Computed values

BLYP predicts that the Sr-Cu compound SrCu2 (No. 141) has a density of states within about 0.2 eV of the Fermi level of 0.413 states/eV per atom. BLYP gives HfZrNi4Al2 (P-6m2) a density of states within about 0.2 eV of the Fermi level of 0.704 states/eV per atom. r²SCAN+D3(BJ) gives CdI2-type titanium ditelluride ([1-100] axis strained uniaxially by +1.5%) a density of states within about 0.2 eV of the Fermi level of 0.430 states/eV per atom, a mean Fermi velocity of 3.889 10⁵ m/s, an energy relative to the unstrained cell of 1.223 meV/atom and a uniaxial stress, positive in tension of 1.067 GPa. r²SCAN+SOC predicts that Ba2P (barium phosphide) (No. 141) has a density of states within about 0.2 eV of the Fermi level of 0.675 states/eV per atom. r²SCAN+SOC gives Al4Se3S2 (No. 12) a density of states within about 0.2 eV of the Fermi level of 0.224 states/eV per atom. MS2 gives the Ta-Au compound TaAu (No. 123) (lattice parameters set to TaPt values) a density of states within about 0.2 eV of the Fermi level of 0.675 states/eV per atom and a mean Fermi velocity of 6.390 10⁵ m/s. LDA gives the Mg-Ni-Cu-Zn compound MgNiCuZn (No. 216) (P = 5 GPa) a density of states within about 0.2 eV of the Fermi level of 0.381 states/eV per atom and a mean Fermi velocity of 8.373 10⁵ m/s. HSEsol gives the W-Ti compound W5Ti3 (No. 6) a density of states within about 0.2 eV of the Fermi level of 0.678 states/eV per atom. OFR2 gives beta-zirconium monosilicide (No. 63) (+1% (010) biaxial strain) a density of states within about 0.2 eV of the Fermi level of 0.290 states/eV per atom, an energy relative to the unstrained cell of 3.485 meV/atom and a mean in-plane stress, positive in tension of 3.207 GPa. r²SCAN+SOC gives the Ta-Nb-Mo compound TaNb2Mo5 (No. 139) (-1.5% (001) biaxial strain) a density of states within about 0.2 eV of the Fermi level of 0.513 states/eV per atom, an energy relative to the unstrained cell of 10.76 meV/atom and a mean in-plane stress, positive in tension of -7.157 GPa. HSE12s predicts that RuRh2 (Immm) has a density of states within about 0.2 eV of the Fermi level of 0.693 states/eV per atom and a mean Fermi velocity of 6.245 10⁵ m/s. v2-sregTM gives anti-ThCr2Si2-type La2BiO2 (-0.8% (001) biaxial strain) a density of states within about 0.2 eV of the Fermi level of 0.156 states/eV per atom.